DFT results

We ran DFT-PBEsol on Ti3PtSi4 (Pm) and found that its lattice constant a is 4.925 Å, its lattice constant b is 3.716 Å, its lattice constant c is 6.329 Å and its β of the conventional cell is 91.65 °. We ran DFT (r2SCAN) on the (110) zinc-blende aluminum monophosphide surface (3.9 Å thick film) and found that its ionization potential is 6.3 eV.